DFT results

interstitial H2 in a-InGaZnO with In:Ga:Zn = 10:1:1, void-adjacent site average
functional: r2SCAN meta-GGA
remark: a learned potential made the glass; not checked against measurements
lowest single-hop barrier for H2 dissociation into a metal-bound H and a hydroxyl in charge state 0: 0.39 eV
lowest single-hop migration barrier of H2 in charge state 0: 1.08 eV

Si DB (Ge, O and Si back bonds) + F near the interface of HfO2/SiO2 with Si0.5Ge0.5(001) pseudomorphic to Si, 0.6 Å from interface 1 into the Si0.5Ge0.5, whose upper (001) face abuts SiO2
functional: HSE06 hybrid DFT
remark: one site in one model; the site was built around H, so may be tight; a lower structure may be missing; not checked against measurements
binding energy (positive if bound) relative to interstitial F 6.6 Å into the Si0.5Ge0.5 (Fermi level at the VBM of Si0.5Ge0.5): 3.09 eV
binding energy (positive if bound) relative to interstitial F 6.6 Å into the Si0.5Ge0.5 (Fermi level at mid-gap of Si0.5Ge0.5): 3.40 eV
binding energy (positive if bound) relative to interstitial F 6.6 Å into the Si0.5Ge0.5 (Fermi level at the CBM of Si0.5Ge0.5): 3.03 eV

amorphous Si3N4 with 4.3 NH2 and 4.3 NH per nm², C atom (bonded to 3 H and Al; one of 2 alike) of intact adsorbed AlMe2(OiPr), coverage 0.86 per nm²
functional: PBEsol ΔSCF on r²SCAN+rVV10 geometries
remark: its lab check passed, but had no case like this; one small patch, and a learned potential made the glass; the surface is metastable, as it has a lower form
carbon 1s ionisation energy referred to the adsorbate-free surface's vacuum level after calibration against a single measured line: 287.51 eV

TeEt2 adsorbed on bare Cu(111), molecular adsorbate, areal density 1.14 nm⁻²
functional: r²SCAN+rVV10
surface distortion energy: 0.02 eV
adsorbate strain energy (distortion/interaction analysis): 0.07 eV
interaction energy between the deformed adsorbate and the deformed surface: -1.64 eV
E_c^nl contribution to E_ads: -0.56 eV

gas-phase dissociation GaH3(py)⁻ → GaH3⁻ + pyridine, py: pyridine
functional: ωB97M-V//ωB97X-D3(BJ)
remark: not checked against measurements
dissociation energy (T = 0 K): 1.27 eV

reaction IrH(CO)4(g) + SiH4(g) → Ir(SiH3)(CO)4(g) + H2(g)
functional: ωB97X-D3(BJ)
entropy change of the reaction at 298 K and 1 bar: -20.5 J/(mol K)
zero-point energy correction to the reaction enthalpy: -10.0 kJ/mol

amorphous multicomponent oxide with In, Ga and Zn cations in a mole ratio of 3:1:1, Zn atom (neighbours O at 1.89, 1.91 and 1.97 Å; nearest metal In at 2.92 Å; 2.59 Å from the defect) at an O vacancy (charge +2; the missing O was bonded to 1 In and 3 Zn; nearest metals Zn at 2.2 Å, Zn at 2.6 Å, In at 2.7 Å, Zn at 2.7 Å and Zn at 3.3 Å)
functional: HSE06 on r²SCAN geometries
remark: such values missed their lab check; a learned potential made the glass
C_Q(⁶⁷Zn): 47.8 MHz
electric-field-gradient (EFG) asymmetry η: 0.55

N2 on fluorinated β-Ga2O3(010) (2.9 terminal F and 8.7 bridging F per nm²), molecular adsorbate, areal density 0.73 nm⁻²
functional: ωB97M-V//r²SCAN+rVV10
remark: not checked against measurements; the surface is metastable, as it has a lower form
E_ads (negative for stable adsorption): -0.37 eV

Si [Fd-3m], decohesion at a (111) layer of interstitial hydrogen atoms, 3.9 H atoms/nm² (1 per 2 primitive in-plane cells), charge-neutral supercell, cleavage plane between atomic layers 2.36 Å apart, H in the crystal prior to cleavage
functional: r2SCAN meta-GGA
QTAIM atomic charge q(H): -0.66 e
shortest hydrogen-silicon distance: 1.649 angstrom
dilation normal to the plane of the sheet: 0.33 angstrom

Ge-doped monoclinic Hf0.5Zr0.5O2 (P21/c) with 6.25% of cation sites substituted, ε_xx = ε_yy = +2% referred to the polar phase's (111) plane, this phase's own lowest-energy orientation, one SQS realization, Hf15Zr15Ge2O64
functional: r2SCAN meta-GGA
remark: not checked against measurements
average low-frequency dielectric constant at constant strain: 20.1
static relative permittivity perpendicular to the film plane, strain held fixed, long axis inclined about 55° and twofold axis about 55° to the normal, the normal within the obtuse monoclinic angle: 20.5
one third of the trace of the optical dielectric tensor: 4.81
minimum principal value of the static relative permittivity tensor at fixed strain: 16.6
middle principal static relative permittivity at fixed strain: 21.3
largest principal static ε_r at constant strain: 22.5

gas-phase dissociative electron attachment e⁻ + Et2O → OEt + C2H5⁻, parent molecule: diethyl ether
functional: CCSD(T)//ωB97X-D3(BJ)
remark: not checked against measurements; a structure keeps a stray imaginary mode
thermochemical threshold at 0 K: 3.84 eV

wurtzite ZnO with S on 4.17% of the anion sites, stress-free, Zn48O46S2 cell
functional: r2SCAN meta-GGA
remark: the same calculation in HSE06 missed its lab check
calculated bandgap energy (counting any defect levels): 1.27 eV

porous OSG low-k dielectric (SiCOH) with Si:CH3 = 3:2 (represented by Si27C18O45H54), reaction Si-O + HF → Si-F + H-O of one molecule with one Si-O bond, single site chosen for a low-energy transition state: bond length 1.62 Å, Si under attack with 3 O and 1 C neighbors, departing O with 2 Si neighbors and a bond angle of 136°
functional: rev-vdW-DF2 on r²SCAN+rVV10 geometries
remark: barely checked against measurements; the glass is a bond-switching model; probably about 0.2 eV too low, to judge by coupled cluster on molecules; the highest of 2 saddles
TS energy (relative to the isolated molecule and bare glass): 0.63 eV
activation energy relative to the molecule's lowest-energy state next to the bond: 1.03 eV

La in place of Hf paired with a vacancy of O at the 180° domain wall on (010) in polar orthorhombic (Pca21) HfO2, with the tetragonal pattern reversed and the polar layers in register, which is locally Pbca, charge +1, defect at (0, 0, 0) and (-0.25, -0.25, 0.25) of the non-polar parent's cell, 3-fold O site, one defect per 53 Å² of wall, wall moving with oxygen crossing the cation plane
functional: LDA on r²SCAN+rVV10 geometries
remark: not checked against measurements
activation energy for motion of an equal area of pristine domain wall: 0.840 eV

a-C:H with a hydrogen content of 36 at.% (simulation cell C96H54), one Ne atom, at the bottleneck of one simulation cell, centered 1.65 Å from the nearest atom of the unperturbed glass, shortest guest–host contact Ne···H 1.85 Å
functional: r²SCAN on r²SCAN+rVV10 geometries
remark: not checked against measurements; the glass is a bond-switching model
permeation activation energy E_P (maximum along the most favorable pathway through the glass, measured from the free gas): 0.90 eV
migration energy E_m (deepest site to the peak of the lowest-barrier path across the glass): 0.93 eV

one H2 molecule on free-standing graphene with a single C vacancy
functional: HSE06-D3(BJ) on r²SCAN+rVV10 geometries
remark: r2SCAN+rVV10 missed its lab check on the few such cases measured; one such state, which may not be the lowest
energy relative to the free gas (dissociated and chemisorbed): -3.47 eV

TiZrPb2O6 [R3m], Ga_{Zr} defect
functional: DD-RSH-CAM
remark: this method missed its lab check
most positive thermodynamically stable charge state: 1 e
lowest thermodynamically stable charge state: -1 e

4H-SiC(0001):OH (all top Si atoms singly terminated), Hf atom (bonded to 4 O, and to 3 O of the surface) of intact adsorbed Hf(OMe)4, coverage 1.02 × 10¹⁴ cm⁻²
functional: HSE06 ΔSCF on r²SCAN+rVV10 geometries
remark: not checked against measurements; an idealized termination; less sure for a transition metal in a compound
core-level Hf 4f7/2 binding-energy shift (relative to Hf bonded to 4 O in gaseous Hf(OMe)4): -0.56 eV

Cu2LaGe2 [I4/mmm], r²SCAN geometry
functional: r²SCAN + Boltzmann transport with a constant mean free path
remark: not checked against measurements
transverse ordinary magnetoresistance Δρ/ρ_0 (three-axis mean, B × mean free path = 100 T·nm): 0.96 %
transverse ordinary magnetoresistance Δρ/ρ_0 (three-axis mean, B × mean free path = 1000 T·nm): 29 %
three-axis-averaged longitudinal orbital magnetoresistance at Bλ = 100 T·nm: 0.56 %
three-axis-averaged longitudinal orbital magnetoresistance at Bλ = 1000 T·nm: 18 %

(Cp)* → CHCHCHCHCH* step on the Ru(0001) surface
functional: non-spin-polarized r²SCAN+rVV10//rev-vdW-DF2 in VASP
remark: the same calculation in rev-vdW-DF2 missed its lab check; these minima needn't be the lowest
intrinsic forward barrier from the minimum immediately before the transition state: 0.931 eV
intrinsic reverse barrier from the local minimum adjoining the transition state on the product side: 0.960 eV

clean TiN(100), RuO4 adsorbed on a full inhibitor layer of butanal (bound by butanal → C4H7O* + ½ H2; 5.6 per nm²), 1.78 nm² supercell
functional: r²SCAN+rVV10
remark: the adsorbed precursor is ionized, so this holds only at about one per cell
shortest distance from the molecule's O to an inhibitor's H: 2.41 angstrom
height of the precursor's Ru relative to the undisturbed layer's topmost non-H atom: -0.5 angstrom
Bader charge of the adsorbate: -0.58 e

SiHF2 adsorbed on Mo(110)
functional: RPBE//rev-vdW-DF2
remark: the same calculation in rev-vdW-DF2 missed its lab check
formation energy referenced to gas-phase HF, SiH4 and H2: -3.30 eV

amorphous InGaZnO4 of low density (5.24 g/cm³), Ga atom (neighbours O at 1.80, 1.86 and 1.88 Å; H at 1.64 Å; nearest metal Zn at 2.98 Å; 1.64 Å from the defect) at an O vacancy holding two H (charge +2; as one H on metal and a hydroxyl; the missing O was bonded to 2 Ga and 1 Zn; nearest metals Ga at 1.7 Å, Ga at 1.9 Å, In at 4.0 Å, Ga at 4.0 Å and Zn at 4.2 Å)
functional: HSE06 ΔSCF on r²SCAN geometries
remark: not checked against measurements; a learned potential made the glass; without the cell's charged background, about 0.2 eV higher per unit of positive charge
Ga 2p core-level binding energy shift relative to the Ga average in the defect-free film: 0.16 eV

gaseous CH2SiH3, name: silylmethyl radical
functional: binary-encounter-Bethe (BEB) theory on Hartree-Fock orbitals with an ωB97M-V threshold
remark: not checked against measurements
electron-impact ionisation rate coefficient for Maxwellian electrons at kT = 2 eV: 1.6e-16 m³/s
electron-impact ionisation rate coefficient for Maxwellian electrons at kT = 3 eV: 1.4e-15 m³/s
electron-impact ionisation rate coefficient for Maxwellian electrons at kT = 5 eV: 9.4e-15 m³/s
electron-impact ionisation rate coefficient for Maxwellian electrons at kT = 10 eV: 5e-14 m³/s

nitrogen incorporated in place of oxygen in an amorphous In-Zn-O network (In-to-Zn ratio of 2 to 1), at an O site originally bonded to Zn at 1.87 Å, In at 2.04 Å, Zn at 2.05 Å
functional: r2SCAN meta-GGA
remark: a learned potential made the glass; not checked against measurements, and a related check on crystals missed; a single hole may be bound too weakly; one site in one model; in a larger cell the conduction band may take its electrons
effective U parameter (correlation energy): 0.44 eV

isolated Fe⁰–Ni⁰ atom pair, lowest-lying state found, measured from the free-atom dissociation limit
functional: scalar-relativistic ωB97M-V
remark: not checked against measurements
potential energy of interaction with the atoms 0.25 Å apart: 7816.3 eV
potential energy of interaction with the atoms 0.3 Å apart: 5047.8 eV
potential energy of interaction with the atoms 0.35 Å apart: 3440.5 eV
potential energy of interaction with the atoms 0.4 Å apart: 2424.4 eV
potential energy of interaction with the atoms 0.45 Å apart: 1662.2 eV
potential energy of interaction with the atoms 0.5 Å apart: 1157.3 eV

ZrN [Fm-3m], interstitial tin diffusion
functional: r2SCAN meta-GGA
Q_Bader(Sn), lowest-energy state: -0.66 e
local magnetic moment on Sn in the most stable configuration: 0.0 Bohr magnetons
ground-state relaxation volume: 32.3 Å³
shortest Sn-N distance in the lowest-energy state: 2.02 angstrom
shortest Sn-Zr distance in the lowest-energy state: 2.52 angstrom

perovskite SrTiO3 with 4 Ba for Sr in 8 formula units, one quasi-random cell, (001) film clamped to the lattice of SrVO3, space group P42mc
functional: DD-PBE0 on r²SCAN+rVV10 geometries
remark: not checked against measurements; for one orientation of the dopants
calculated bandgap energy: 3.55 eV

metathesis reaction SiHCl3 + AlI3 → SiCl3I + AlHI2 in the gas phase
functional: transition-state theory with Eckart tunneling on r²SCAN-D4//ωB97X-D3(BJ)
remark: not checked against measurements
log10 rate constant (cm3 molecule-1 s-1, 100 °C, high-P limit): -27.4
log10 rate constant (cm3 molecule-1 s-1, 200 °C, high-P limit): -24.8
log10 rate constant (cm3 molecule-1 s-1, 300 °C, high-P limit): -23.2
log10 rate constant (cm3 molecule-1 s-1, 400 °C, high-P limit): -22.0

rutile TiO2 with 2 In for Ti and 1 Mo for Ti in 8 formula units, lowest arrangement found, stress-free, space group Imm2, the ideal rutile cell's axes a ≤ b
functional: DFT-LDA
remark: not checked against measurements; undoped rutile TiO2 comes out much too soft; includes local shifts around the defects
avg. Ti polar shift ∥ a: 0.047 angstrom
site-averaged Ti polar displacement δ_b: 0.047 angstrom
average polar shift of Ti in the c direction: 0.000 angstrom

CsCl-type RuAl(110) with one adsorbed Ru atom per cell, 101 Å² surface cell
functional: r²SCAN + Boltzmann transport
remark: this method missed its lab check on pure metals
drift-momentum loss fraction 1 − p on electron scattering (specular = 0): 0.645
one surface's contribution to (ρ − ρ_0)d in a thick film, averaged over all current directions: 7.04 μΩ cm nm
Δρ·d per surface, thick-film limit, I ∥ [001]: 3.70 μΩ cm nm
Δρ·d per surface, thick-film limit, I ∥ [1-10]: 10.38 μΩ cm nm
diffuse-scattering cross-section of a single defect: 23.6 Å²
defect-induced increase in the resistivity-thickness product, scaled to a defect density of 1 nm⁻²: 2.57 μΩ cm nm

solid Zr(C15H27NSi)(C5H5)(Me) (C15H27NSi has SMILES Cc1c(C)c(C)[c-]([Si](C)(C)[N-]C(C)(C)C)c1C), molecular crystal, space group Pna21, 4 formula units per primitive cell, an ordered model of a disordered crystal
functional: r²SCAN-D4//rev-vdW-DF2
remark: the same calculation in rev-vdW-DF2 missed its lab check on differences between like compounds
magnitude of the static lattice energy (vibrations neglected): 108.1 kJ/mol
enthalpy of sublimation at 298 K, estimated as the static sublimation energy minus 2RT: 103.1 kJ/mol
D4 dispersion correction to the static sublimation energy: 78.1 kJ/mol